| crystal | space group | experimental value | functional | remark | ΔH$_f$ [eV atom⁻¹] |
|---|---|---|---|---|---|
| RhCo | P2/m | - | PET-OMat-S (machine-learned potential) | - | 0.06 |
| Mg$_2$ZrTiNi$_4$Bi$_4$ | I$\bar{4}$ | - | GGA-PBEsol | - | -0.36 |
| Sr$_2$Ca$_2$Mg | I4/mmm | - | r²SCAN | doubtful: it includes the strain energy of another functional's geometry | 0.00 |
| LiTaIrAl | F-43m | - | r²SCAN | - | -0.75 |
| PbI$_2$ | P3m1 | PbI2 (P-3m1): formation enthalpy = -41.8 kcal/mol (298 K) | rVV10 | - | -0.99 |
| SrMg4 | I4/m | - | HSE | doubtful: it includes the strain energy of another functional's geometry | 0.00 |
| Y3Fe4Ga4 | I-43m | - | GGA-PBEsol | - | -0.36 |
| TiCuAl$_2$ | R$\bar{3}$m | - | HSE | doubtful: it includes the strain energy of another functional's geometry | -0.04 |
| CoNiPtSi3 | Pm | - | BEEF-vdW | - | -0.46 |
| Ba$_8$Ir$_4$Cu$_3$Au | R3m | - | r²SCAN | doubtful | -0.25 |
| CoNiAg14 | Cmmm | - | mBEEF | doubtful: it includes the strain energy of another functional's geometry | 0.11 |
| Al$_4$Ti$_3$C$_6$ | R$\bar{3}$m | - | LDA | doubtful: it includes the strain energy of another functional's geometry | -0.41 |